Calculated properties

With DFT-r2SCAN, we obtain for Ca2Al3O5(OH)3 in Cmce a one-dimensional r.m.s. amplitude of vibration of calcium atoms at 0 K of 0.050 Å, a one-dimensional r.m.s. amplitude of vibration of aluminum atoms at 0 K of 0.044 Å, a one-dimensional r.m.s. amplitude of vibration of oxygen atoms at 0 K of 0.059 Å and a one-dimensional r.m.s. amplitude of vibration of hydrogen atoms at 0 K of 0.141 Å.

With DFT-r2SCAN, we obtain for monoclinic Gd2HfO5 in C2/c a one-dimensional r.m.s. amplitude of vibration of gadolinium atoms at 0 K of 0.032 Å, a one-dimensional r.m.s. amplitude of vibration of hafnium atoms at 0 K of 0.029 Å and a one-dimensional r.m.s. amplitude of vibration of oxygen atoms at 0 K of 0.059 Å.

With r²SCAN+U, we obtain for Ni2PdF6 in P42/mnm a one-dimensional r.m.s. amplitude of vibration of nickel atoms at 0 K of 0.040 Å, a one-dimensional r.m.s. amplitude of vibration of palladium atoms at 0 K of 0.035 Å and a one-dimensional r.m.s. amplitude of vibration of fluorine atoms at 0 K of 0.062 Å.

With DFT-r2SCAN, we obtain for hexagonal Gd2OSeF2 in P63/m a one-dimensional r.m.s. amplitude of vibration of gadolinium atoms at 0 K of 0.031 Å, a one-dimensional r.m.s. amplitude of vibration of oxygen atoms at 0 K of 0.054 Å, a one-dimensional r.m.s. amplitude of vibration of selenium atoms at 0 K of 0.040 Å and a one-dimensional r.m.s. amplitude of vibration of fluorine atoms at 0 K of 0.059 Å.

Calculations on tetragonal YAcO2Se in P4mm with DFT-r2SCAN yield a one-dimensional r.m.s. amplitude of vibration of yttrium atoms at 0 K of 0.036 Å, a one-dimensional r.m.s. amplitude of vibration of actinium atoms at 0 K of 0.030 Å, a one-dimensional r.m.s. amplitude of vibration of oxygen atoms at 0 K of 0.057 Å and a one-dimensional r.m.s. amplitude of vibration of selenium atoms at 0 K of 0.044 Å.

Calculations on bodieite (Bi2(SO4)(TeO3)2) with DFT-r2SCAN yield a one-dimensional r.m.s. amplitude of vibration of bismuth atoms at 0 K of 0.035 Å, a one-dimensional r.m.s. amplitude of vibration of tellurium atoms at 0 K of 0.036 Å, a one-dimensional r.m.s. amplitude of vibration of sulfur atoms at 0 K of 0.046 Å and a one-dimensional r.m.s. amplitude of vibration of oxygen atoms at 0 K of 0.068 Å.

With r²SCAN+rVV10, we obtain for orthorhombic DySBr in Pmmn a one-dimensional r.m.s. amplitude of vibration of dysprosium atoms at 0 K of 0.037 Å, a one-dimensional r.m.s. amplitude of vibration of sulfur atoms at 0 K of 0.051 Å and a one-dimensional r.m.s. amplitude of vibration of bromine atoms at 0 K of 0.053 Å.

Calculations on C15 NbCo2 in Fd-3m with DFT-r2SCAN yield a one-dimensional r.m.s. amplitude of vibration of niobium atoms at 0 K of 0.038 Å and a one-dimensional r.m.s. amplitude of vibration of cobalt atoms at 0 K of 0.038 Å.

Calculations on orthorhombic Ba5P9 in Fdd2 with r²SCAN+rVV10 yield a one-dimensional r.m.s. amplitude of vibration of barium atoms at 0 K of 0.043 Å and a one-dimensional r.m.s. amplitude of vibration of phosphorus atoms at 0 K of 0.059 Å.

Calculations on hexagonal CrMoS4 in P-6m2 with r²SCAN+rVV10 yield a one-dimensional r.m.s. amplitude of vibration of chromium atoms at 0 K of 0.040 Å, a one-dimensional r.m.s. amplitude of vibration of molybdenum atoms at 0 K of 0.032 Å and a one-dimensional r.m.s. amplitude of vibration of sulfur atoms at 0 K of 0.046 Å.

Calculations on monoclinic RbMnF4 in P21/c with r²SCAN+U yield a one-dimensional r.m.s. amplitude of vibration of rubidium atoms at 0 K of 0.053 Å, a one-dimensional r.m.s. amplitude of vibration of manganese atoms at 0 K of 0.042 Å and a one-dimensional r.m.s. amplitude of vibration of fluorine atoms at 0 K of 0.069 Å.

With DFT-r2SCAN, we obtain for monoclinic Mg5ZnO6 in C2/m a one-dimensional r.m.s. amplitude of vibration of magnesium atoms at 0 K of 0.047 Å, a one-dimensional r.m.s. amplitude of vibration of zinc atoms at 0 K of 0.040 Å and a one-dimensional r.m.s. amplitude of vibration of oxygen atoms at 0 K of 0.051 Å.

With DFT-r2SCAN, we obtain for Bi12SiO20 in I23 a one-dimensional r.m.s. amplitude of vibration of bismuth atoms at 0 K of 0.034 Å, a one-dimensional r.m.s. amplitude of vibration of silicon atoms at 0 K of 0.043 Å and a one-dimensional r.m.s. amplitude of vibration of oxygen atoms at 0 K of 0.062 Å.

Calculations on Ba3ZnB5O10(PO4) in Pmn21 with DFT-r2SCAN yield a one-dimensional r.m.s. amplitude of vibration of barium atoms at 0 K of 0.038 Å, a one-dimensional r.m.s. amplitude of vibration of zinc atoms at 0 K of 0.043 Å, a one-dimensional r.m.s. amplitude of vibration of boron atoms at 0 K of 0.052 Å, a one-dimensional r.m.s. amplitude of vibration of phosphorus atoms at 0 K of 0.042 Å and a one-dimensional r.m.s. amplitude of vibration of oxygen atoms at 0 K of 0.058 Å.

With DFT-r2SCAN, we obtain for MoPt2-type VNi2 a one-dimensional r.m.s. amplitude of vibration of vanadium atoms at 0 K of 0.041 Å and a one-dimensional r.m.s. amplitude of vibration of nickel atoms at 0 K of 0.039 Å.

With DFT-r2SCAN, we obtain for tetragonal FeCo3Ga2 in P4/mmm a one-dimensional r.m.s. amplitude of vibration of iron atoms at 0 K of 0.038 Å, a one-dimensional r.m.s. amplitude of vibration of cobalt atoms at 0 K of 0.039 Å and a one-dimensional r.m.s. amplitude of vibration of gallium atoms at 0 K of 0.038 Å.

With r²SCAN+rVV10, we obtain for monoclinic Ba6TeSe3S2 in C2/m a one-dimensional r.m.s. amplitude of vibration of barium atoms at 0 K of 0.040 Å, a one-dimensional r.m.s. amplitude of vibration of tellurium atoms at 0 K of 0.040 Å, a one-dimensional r.m.s. amplitude of vibration of selenium atoms at 0 K of 0.047 Å and a one-dimensional r.m.s. amplitude of vibration of sulfur atoms at 0 K of 0.059 Å.

Calculations on V5Ge3 in P63/mcm with DFT-r2SCAN yield a one-dimensional r.m.s. amplitude of vibration of vanadium atoms at 0 K of 0.042 Å and a one-dimensional r.m.s. amplitude of vibration of germanium atoms at 0 K of 0.037 Å.

Calculations on orthorhombic LiGe2N3 in Cmc21 with DFT-r2SCAN yield a one-dimensional r.m.s. amplitude of vibration of lithium atoms at 0 K of 0.080 Å, a one-dimensional r.m.s. amplitude of vibration of germanium atoms at 0 K of 0.033 Å and a one-dimensional r.m.s. amplitude of vibration of nitrogen atoms at 0 K of 0.051 Å.

Calculations on cubic ZrRhSb in F-43m with DFT-r2SCAN yield a one-dimensional r.m.s. amplitude of vibration of zirconium atoms at 0 K of 0.034 Å, a one-dimensional r.m.s. amplitude of vibration of rhodium atoms at 0 K of 0.033 Å and a one-dimensional r.m.s. amplitude of vibration of antimony atoms at 0 K of 0.032 Å.

With DFT-r2SCAN, we obtain for cubic TiMnIrSn in F-43m a one-dimensional r.m.s. amplitude of vibration of titanium atoms at 0 K of 0.043 Å, a one-dimensional r.m.s. amplitude of vibration of manganese atoms at 0 K of 0.047 Å, a one-dimensional r.m.s. amplitude of vibration of iridium atoms at 0 K of 0.034 Å and a one-dimensional r.m.s. amplitude of vibration of tin atoms at 0 K of 0.036 Å.

With DFT-r2SCAN, we obtain for Nb2CS MAX phase a one-dimensional r.m.s. amplitude of vibration of niobium atoms at 0 K of 0.035 Å, a one-dimensional r.m.s. amplitude of vibration of carbon atoms at 0 K of 0.055 Å and a one-dimensional r.m.s. amplitude of vibration of sulfur atoms at 0 K of 0.044 Å.

With DFT-r2SCAN, we obtain for monoclinic Ca2RhSnO6 in P21/c a one-dimensional r.m.s. amplitude of vibration of calcium atoms at 0 K of 0.048 Å, a one-dimensional r.m.s. amplitude of vibration of rhodium atoms at 0 K of 0.029 Å, a one-dimensional r.m.s. amplitude of vibration of tin atoms at 0 K of 0.030 Å and a one-dimensional r.m.s. amplitude of vibration of oxygen atoms at 0 K of 0.056 Å.

Calculations on tetragonal AgIn4AlSe8 in P-42m with r²SCAN+rVV10 yield a one-dimensional r.m.s. amplitude of vibration of silver atoms at 0 K of 0.057 Å, a one-dimensional r.m.s. amplitude of vibration of indium atoms at 0 K of 0.043 Å, a one-dimensional r.m.s. amplitude of vibration of aluminum atoms at 0 K of 0.054 Å and a one-dimensional r.m.s. amplitude of vibration of selenium atoms at 0 K of 0.046 Å.